formula & system & method & remark & ground-state QTAIM charge of Rh [e] & Bader atomic charge q(Rh) in the core-hole final state, hole charge counted [e] \\
\hline
clean (111) surface of rhodium & surface Rh atom (bonded to 9 Rh, and to Cl of the adsorbate; level with the adsorbate-free surface's top heavy atom; one of 2 alike) beside reacted AlCl3 (split into AlCl2 (on Rh) and Cl (on Rh)), θ = 1.01 nm⁻² & r²SCAN on r²SCAN+rVV10 geometries & other products may be lower & 0.06 & -0.06 \\